First-principles data

Formula  Symmetry  System  Theory  Work function Φ [eV]  experimental value
Mn5FeGe2  P-4m2  (112) surface  r2SCAN  4.43  -
Mn2Fe2Co intermetallic  R-3m  (11-20) face  r2SCAN  4.49  -
Zr5Pb3O  P63/mcm  (0001) surface  r2SCAN  3.31  -
manganese iron boride MnFeB  C2/m  (10-2) face  r2SCAN  4.71  -
RbCdInBi2 intermetallic  P2/m  (001) face  r2SCAN+rVV10  1.51  -
MgFeIr2  Fm-3m  (110) surface  r2SCAN  4.56  -
lanthanum cobalt boride LaCoB4  Pbam  (011) face  r2SCAN  3.80  -
sodium tantalum niobium nitride NaTaNb2N4  Pmma  (001) face  r2SCAN  2.34  -
MgVMo3N6  P-6c2  (0001) surface  PBEsol  3.20  -
Ti3Nb2Fe3Ru2Sb5  Imm2  (100) face  PBEsol  4.19  -
Fe2Pd3CuAl6 intermetallic  P-3m1  (01-13) face  PBEsol  4.77  -
MnAl3 intermetallic  I4/mmm  (111) face  r2SCAN  4.24  -
FeNiGe  Cmcm  (100) surface  r2SCAN  4.83  -
LaCo4Ru intermetallic  Cmmm  (130) face  r2SCAN  3.61  -
Li2Hf2IrPtAlSn  I212121  (103) face  r2SCAN  3.31  -
AgGaAl2 intermetallic  R-3m  (10-14) face  r2SCAN  4.18  -
Ti4MnBi2 intermetallic  I4/mcm  (110) face  r2SCAN  4.78  -
rhombohedral elemental antimony  R-3m  (01-15) face  r2SCAN+D4  4.48  Sb (rhombohedral, R-3m): work function = 4.55 eV
Fe6SiB  P21/m  (011) surface  r2SCAN  4.32  -
Ta6IrAu intermetallic  Pm-3  (210) face  r2SCAN  4.33  -
NbTc2  I4/mmm  (116) surface  r2SCAN  4.04  -
hexagonal MnPtGa  P63/mmc  (10-12) face  r2SCAN  4.53  -
HfNbMn3Fe intermetallic  P63mc  (21-30) face  r2SCAN  3.90  -
AuZn  P213  (100) surface  r2SCAN  4.59  -
Fe5Co3Ni2 intermetallic  P2/m  (001) face  r2SCAN  4.78  -
Fe4Co3Ni intermetallic  P4/mmm  (421) face  r2SCAN  4.20  -
Ti4Cr2InSn intermetallic  P-4m2  (111) face  r2SCAN  3.93  -
Fe3Ni intermetallic  P63/mmc  (10-13) face  r2SCAN  4.46  -
Co2MnSi  Cmcm  (110) surface  r2SCAN  4.41  -
rock-salt scandium monoarsenide  Fm-3m  (100) face  r2SCAN  4.34  -
NiRhAl2 intermetallic  P4/mmm  (110) face, without spin polarization  r2SCAN  4.83  -
MgTi2CN2  P-3m1  (01-14) face  r2SCAN  3.87  -